First-principles data

zinc-blende ZnSe, $\mathrm{Si_{i}}$ center
functional: HSE
distance from the Si atom to its nearest neighbour, Zn (charge +2): 2.65 Å
distance from the Si atom to its nearest neighbour, Se (charge +1): 2.37 Å
distance from the Si atom to its nearest neighbour, Se (charge 0): 2.18 Å

reaction Al(CH3)2* → Al(CH3)* + CH3* on Al/Ni-terminated NiAl(110) precovered with 6.4 CH per nm², A = 0.94 nm²
functional: harmonic transition-state theory on rev-vdW-DF2
remark: this method missed its lab check on clean surfaces' barriers; the layer has a lower arrangement that the search missed
log10 of the forward rate constant in s⁻¹ (200 °C): 7.3
log10 of the forward rate constant in s⁻¹ (300 °C): 8.2
log10 of the forward rate constant in s⁻¹ (400 °C): 8.8